Q: What does DFT (PBEsol) give for 3C-SiC in F-43m (+1% uniaxial strain along [001])?
A: The directionally averaged hole effective mass (harmonic mean) is 0.491 m0, the Voigt–Reuss–Hill shear modulus is 186.1 GPa, the VRH-averaged elastic modulus E is 434.6 GPa, the E_strain is 0.991 meV/atom and the uniaxial stress σ (positive in tension) is 3.238 GPa.
Measurements on unstrained SiC (3C, F-43m) find a hole mass of 0.45 m_e. Measurements on unstrained SiC (F-43m) find a Young's modulus of 450 GPa (polycrystal, CVD, average of commercial grades). Measurements on unstrained SiC (β, F-43m) find a shear modulus of 191 GPa.

Task: estimate the DFT (PBEsol) result for Sr2AsBr in R-3m, #166.
Answer: directionally averaged hole effective mass (harmonic mean) 0.536 m0, Voigt–Reuss–Hill shear modulus 18.68 GPa, VRH-averaged elastic modulus E 46.51 GPa, elastic stiffness coefficient c11 62.26 GPa and elastic stiffness coefficient c12 18.74 GPa

Task: estimate the DFT (PBEsol) result for pyrite FeS2 in Pa-3 (at 10 GPa) (remark: doubtful: the gap is so narrow that the bands may be inverted).
Answer: directionally averaged hole effective mass (harmonic mean) 1.556 m0

Q: What does PBEsol+D3 give for antifluorite Na2Te?
A: The directionally averaged hole effective mass (harmonic mean) is 0.624 m0.

Q: What does DFT (PBEsol) give for galena (PbS) in Fm-3m, #225 (remark: doubtful: the gap is so narrow that the bands may be inverted)?
A: The directionally averaged hole effective mass (harmonic mean) is 0.099 m0.
As measured, it has a hole mass of 0.1 m_e (approximate).

Q: What does SCAN give for ScInGaN3 in P3m1, #156?
A: The directionally averaged hole effective mass (harmonic mean) is 0.646 m0.

Task: estimate the PBE+D3(BJ) result for hexagonal Li3Sb.
Answer: directionally averaged hole effective mass (harmonic mean) 0.464 m0

Task: estimate the vdW-DF2 result for Tl2CdCl4 in I4/mmm, #139 (on the lattice of Cs2CdCl4) (remark: doubtful).
Answer: directionally averaged hole effective mass (harmonic mean) 1.661 m0